DFT results

Within HSE06, B7As3Sb4 (R3) (-1.2% biaxial strain in the (0001) plane) is found to have a lattice constant a of 9.299 Å, a lattice constant c of 8.745 Å, a density of 5.990 g/cm³, a mean distance to the nearest neighbour of 2.115 Å, a shortest distance from Sb to its first shell of neighbours of 2.199 Å and a longest distance from Sb to its first shell of neighbours of 2.256 Å.

Within r²SCAN, Ga₆Ni₂Co₃Rh (I4/mmm) (under biaxial strain of -3% in the (110) plane) is found to have a lattice constant a of 4.126 Å, a lattice constant c of 16.94 Å, a density of 9.415 g/cm³, a mean distance to the nearest neighbour of 2.492 Å, a shortest distance from Co to its first shell of neighbours of 2.488 Å and a longest distance from Co to its first shell of neighbours of 2.524 Å.

Al₆AsP₅ (Cm) was studied in r²SCAN, where its lattice constant a equals 6.742 Å, its lattice constant b equals 11.68 Å, its lattice constant c equals 6.742 Å, its density equals 2.599 g/cm³, its mean distance to the nearest neighbour equals 2.374 Å and its β of the conventional cell equals 109.5 °.

MnNi₃Y₂Ge₄ (P-4m2) (under biaxial strain of -2.4% in the (001) plane) was studied in r²SCAN, where its lattice constant a equals 3.938 Å, its lattice constant c equals 10.30 Å, its density equals 7.267 g/cm³, its mean distance to the nearest neighbour equals 2.511 Å, its shortest distance from Y to its first shell of neighbours equals 3.020 Å and its longest distance from Y to its first shell of neighbours equals 3.306 Å.

FeAcO₆I (P312) was studied in r²SCAN, where its lattice constant a equals 5.299 Å, its lattice constant c equals 5.345 Å, its density equals 6.462 g/cm³ and its mean distance to the nearest neighbour equals 2.027 Å.

Within GGA-PBEsol, InAuTeSe (P4mm) is found to have a lattice constant a of 4.087 Å, a lattice constant c of 11.42 Å, a density of 9.027 g/cm³ and a mean distance to the nearest neighbour of 2.762 Å.

In experiments on Ba2SnTe5 (orthorhombic), the density is 5.953 g/cm³ (single crystal, calculated from lattice parameters, X-ray). Within r²SCAN, Ba2SnTe5 (Cm) is found to have a lattice constant a of 8.930 Å, a lattice constant b of 11.71 Å, a lattice constant c of 7.451 Å, a density of 5.422 g/cm³, a mean distance to the nearest neighbour of 3.002 Å and a β of the conventional cell of 125.8 °.

Within GGA-PBEsol, MoAu4Ni3 (I4/mmm) (at 6 GPa) is found to have a lattice constant a of 3.832 Å, a lattice constant c of 15.13 Å, a density of 15.85 g/cm³, a mean distance to the nearest neighbour of 2.648 Å and a mean distance from the Au site to its 12 nearest neighbours of 2.698 Å.